Calculated properties

SiGe (F-43m) with P on 3.7% of the Si sites (8.7×10²⁰ cm⁻³), ordered alloy, periodic array of neutral dopants, at the undoped r2SCAN lattice, no spin-orbit coupling by LAK on r2SCAN geometries (remark: the same calculation in HSE06 missed its lab check) -> electron optical mass (pristine host, rigid-band model, same carrier concentration) 0.385 mₑ, unscreened free-carrier plasma energy from rigid filling of the undoped host's conduction bands to the same electron concentration 1.76 eV
GaN (gallium(III) nitride), Na interstitial by r2SCAN with HSE06 band edges + a hydrogenic model with r2SCAN's band mass (remark: a lower state may be missing; the host's gap may be too narrow) -> (0/+1) CTL above the VBM 3.19 eV, (0/+1) CTL below the CBM 0.03 eV
gas-phase dissociative ionization e⁻ + SiH2(NMe2) → SiH(NMe2) + H⁺ + 2 e⁻ by PBE0-D3(BJ)//ωB97X-D3(BJ) (remark: not checked against measurements) -> thermochemical threshold Eth(0 K) 15.86 eV
gas-phase dipolar dissociation e⁻ + Pt(CO)2(OH2) → Pt(CO)2⁻ + H2O⁺ + e⁻ by ωB97M-V//ωB97X-D3(BJ) (remark: not checked against measurements) -> thermochemical threshold Eth(0 K) 11.74 eV
charge-compensated Gd/Ce co-doped polar orthorhombic ZrO2 (Pca2_1) with Gd on 6.25% and Ce on 3.12% of cation sites and vacancies on 1.56% of O sites, stress-free, Zr29Gd2CeO63 SQS supercell, one configuration by LDA -> mean strain-clamped static permittivity, electronic plus ionic 26.4, static dielectric tensor component ε11 at fixed strain, with 1 along the long axis a 22.0, κ along b (static, fixed strain) 27.4, static dielectric constant along the polar c axis at fixed strain 29.7
a free-standing (001) film of 6 cation layers cut from anatase (I41/amd) TiO2, 2×2 cell, with 2 × (O added as a peroxide) on each face per 57 Å² cell by r2SCAN+rVV10 (remark: not checked against measurements; the k-mesh can miss a band edge) -> ionisation energy (mean of both faces) 6.85 eV, χ (mean of both faces) 5.25 eV, calculated VBM–CBM gap (counting any surface states) 1.60 eV
the reaction COH* → OH* + C* on Mo(110) by RPBE//rev-vdW-DF2 -> reaction barrier measured from the adsorbed reactant 0.87 eV
amorphous Si3N4 with surface densities of 4.3 NH2 and 4.3 NH per nm², reaction [CHO2]* + MoO2Cl2 → Cl* + [CHO2]MoO2Cl at a full inhibitor layer of HCOOH (bound by HCOOH + NH2* → CHO2* + NH3; 4.3 per nm²), lateral cell area 1.16 nm², under 10 Pa of gas by transition-state theory on r2SCAN+rVV10 (remark: not checked against measurements; from a constrained structure, not a true saddle; its edge-sharing tetrahedra may be unusually reactive; one patch of a glass that a learned potential made; the slab has a lower form; with estimated vibrations) -> Arrhenius activation energy referenced to the adsorbed state at 400 °C 0.53 eV, log10 of the attempt frequency for reaction from the adsorbed state in s⁻¹ at 400 °C 13.2, log10 of the surface reaction rate constant relative to the adsorbed state, k in s⁻¹, T = 400 °C 9.3, log10 of the probability of reaction per gas-surface collision at 400 °C -2.9